1. near-surface diffusion of H away from the bulk in Al/Ru-terminated RuAl(110), 8 H per cell (10.5 nm⁻²), the most weakly bound one diffusing out from its most stable site within 2.15 Å depth to the most stable surface site while the others stay on the surface, no tunneling: RPBE + harmonic transition-state theory on rescaled rev-vdW-DF2 geometries and vibrations (remark: not checked against measurements) log₁₀(k/s⁻¹) at 200 °C 13.0, log₁₀(k/s⁻¹) at 300 °C 13.1, log₁₀(k/s⁻¹) at 400 °C 13.1
2. non-crystalline ZnSnO3, reaction Sn-O + H2 → Sn-H + H-O of one molecule with one Sn-O bond, one Sn–O bond (1.96 Å, chosen for a low saddle-point energy), Sn under attack 5-fold coordinated by O, leaving O shared by 2 Zn and 1 Sn at 104° and 124° to the bond: transition-state theory on r2SCAN+rVV10 (remark: not checked against measurements; a learned potential made the glass; may be several orders of magnitude too high; the search is unsure in glasses with a metal; reducing the cations instead may be far more favourable; the attacked bond doesn't fully break; a higher saddle may lie on the way; no tunnelling or back reaction) log10 rate coefficient (s⁻¹, molecule already at the bond, 25 °C) 7.1
3. amorphous HfSiO4, reaction Si-O + NH3 → Si-NH2 + H-O of one molecule with one Si-O bond, at one 1.59 Å bond picked for a low product, with the attacked Si bonded to 4 O, and the leaving O to 1 Si and 1 Hf at an angle of 103° to the bond: transition-state theory on r2SCAN+rVV10 (remark: not checked against measurements; a learned potential made the glass; the search is unsure in glasses with a metal; the highest of 2 saddles; no tunnelling or back reaction) log10 rate coefficient (s⁻¹, molecule already at the bond, 400 °C) 6.4, log10 of the reaction rate per bond in s⁻¹ at 400 °C, in equilibrium with the gas at 1 bar 0.4, log10 rate coefficient (s⁻¹, molecule already at the bond, 900 °C) 9.4, log10 of the reaction rate per bond in s⁻¹ at 900 °C, in equilibrium with the gas at 1 bar 2.6
4. outward diffusion of F at the Mo(100) surface, 1.3 F atoms/nm², from its most stable site 2.15 to 4.3 Å deep to that up to 2.15 Å deep: RPBE + harmonic transition-state theory on rescaled rev-vdW-DF2 geometries and vibrations (remark: not checked against measurements) log₁₀(k/s⁻¹) at 200 °C 10.0, log₁₀(k/s⁻¹) at 300 °C 10.5, log₁₀(k/s⁻¹) at 400 °C 10.9
5. outward migration of atomic oxygen at the scandium-terminated (010) surface of ScSi, axes c < a < b, 1.7 O atoms/nm², from its most stable site 2.15 to 4.3 Å deep to that up to 2.15 Å deep: RPBE + harmonic transition-state theory on rescaled rev-vdW-DF2 geometries and vibrations (remark: not checked against measurements; run without spin, though it may be magnetic) log₁₀(k/s⁻¹) at 200 °C 1.8, log₁₀(k/s⁻¹) at 300 °C 3.7, log₁₀(k/s⁻¹) at 400 °C 5.1
6. outward N transport at the C49-TiSi2(021) surface terminated by Si, axes a < c < b, the most weakly bound atom of an adsorbed layer of 4.9 N atoms/nm² (4 per cell), with the others left on the surface, from its most stable site 2.37 to 4.73 Å deep to that up to 2.37 Å deep: RPBE + harmonic transition-state theory on rescaled rev-vdW-DF2 geometries and vibrations (remark: not checked against measurements; the real surface would probably be partly covered by its own adatoms; a lower minimum on the inner side makes the barrier from there higher) log₁₀(k/s⁻¹) at 200 °C -0.6, log₁₀(k/s⁻¹) at 300 °C 1.8, log₁₀(k/s⁻¹) at 400 °C 3.5
7. non-crystalline La2Si2O7, reaction Si-O + CH3OH → Si-OCH3 + H-O of one molecule with one Si-O bond, representative scissile bond of 1.66 Å, attacked Si center 4-fold coordinated by O, departing O 2-fold by Si with a bond angle of 118°: transition-state theory on r2SCAN+rVV10 (remark: not checked against measurements; a learned potential made the glass; other bonds change too; may be several orders of magnitude too high; the search is unsure in glasses with a metal; includes the molecule's move from another atom, where it may react more easily; no tunnelling or back reaction) log10 rate coefficient (s⁻¹, molecule already at the bond, 25 °C) -6.6
8. indiffusion of atomic boron at the cobalt/silicon-terminated CoSi2(110) surface, 1.2 B/nm², most stable site at depth ≤ 2.15 Å → most stable site at 2.15–4.3 Å depth: r2SCAN+rVV10 + harmonic transition-state theory on rescaled rev-vdW-DF2 geometries and vibrations (remark: not checked against measurements; a host atom moved far off its site; a lower route may have been missed; the saddle leads to a state with a displaced host atom) log₁₀(k/s⁻¹) at 200 °C -5.6, log₁₀(k/s⁻¹) at 300 °C -2.4, log₁₀(k/s⁻¹) at 400 °C -0.1
9. inward diffusion of S at the ferromagnetic Ni(100) surface, 1.8 S·nm⁻², most stable surface site → most stable 2.15–4.3 Å subsurface site: r2SCAN+rVV10 + harmonic transition-state theory on rescaled rev-vdW-DF2 geometries and vibrations (remark: not checked against measurements; rough, as the saddle is mainly a motion of other atoms; the saddle leads to a state with a displaced host atom) log₁₀(k/s⁻¹) at 200 °C -34.1, log₁₀(k/s⁻¹) at 300 °C -25.9, log₁₀(k/s⁻¹) at 400 °C -20.2
10. amorphous Y2Si2O7, reaction Si-O + HF → Si-F + H-O of one molecule with one Si-O bond, at one 1.67 Å bond picked as typical, with the attacked Si bonded to 4 O, and the leaving O to 2 Si at an angle of 123° to the bond: transition-state theory on r2SCAN+rVV10 (remark: not checked against measurements; a learned potential made the glass; other bonds change too; may be several orders of magnitude too high; the search is unsure in glasses with a metal; the highest of 2 saddles; the H passes by way of another atom; rough, as the saddle's unstable mode wasn't resolved; a higher saddle may lie on the way; no tunnelling or back reaction) log10 rate coefficient (s⁻¹, molecule already at the bond, 25 °C) -30.1, log10 of the reaction rate per bond in s⁻¹ at 25 °C, in equilibrium with the gas at 1 bar -30.1
11. S in-diffusion at the Al-terminated (110) surface of γ-TiAl, indices of the four-atom cell, 1.5 S atoms/nm², from its most stable site up to 2.15 Å deep to that 2.15 to 5 Å deep: BEEF-vdW + harmonic transition-state theory on rescaled rev-vdW-DF2 geometries and vibrations (remark: not checked against measurements; metastable, as a structure with a displaced host atom lies lower) log₁₀(k/s⁻¹) at 200 °C -11.4, log₁₀(k/s⁻¹) at 300 °C -7.1, log₁₀(k/s⁻¹) at 400 °C -4.1
12. N out-diffusion at the Al-terminated θ-CuAl2(001) surface, 5.5 nitrogen adatoms per square nanometer (4 per cell), all left on the surface but the most weakly bound, which reaches its best buried site no deeper than 2.15 Å from its best site 2.15 to 5 Å down: RPBE + harmonic transition-state theory on rescaled rev-vdW-DF2 geometries and vibrations (remark: not checked against measurements) log₁₀(k/s⁻¹) at 200 °C 2.5, log₁₀(k/s⁻¹) at 300 °C 4.3, log₁₀(k/s⁻¹) at 400 °C 5.6
13. outward migration of boron at Ru(10-10), from the preferred subsurface site in the top 2.15 Å to the preferred adsorption site, at 1.4 B atoms per nm²: rev-vdW-DF2 + harmonic transition-state theory (remark: not checked against measurements; a host atom moved far off its site) log₁₀(k/s⁻¹) at 200 °C 4.5, log₁₀(k/s⁻¹) at 300 °C 6.0, log₁₀(k/s⁻¹) at 400 °C 7.0
14. non-crystalline Hf2Si2O5N2, reaction Si-N + H2 → Si-H + H-N of one molecule with one Si-N bond, at one 1.68 Å bond picked for a low transition state, with the attacked Si bonded to 2 O and 2 N, and the leaving N to 2 Si and 1 Hf at angles of 121° and 128° to the bond: transition-state theory on r2SCAN+rVV10 (remark: not checked against measurements; a learned potential made the glass; other bonds change too; may be several orders of magnitude too high; the search is unsure in glasses with a metal; includes the molecule's move from another atom, where it may react more easily; the attacked bond doesn't fully break; no tunnelling or back reaction) log10 rate coefficient (s⁻¹, molecule already at the bond, 25 °C) -7.0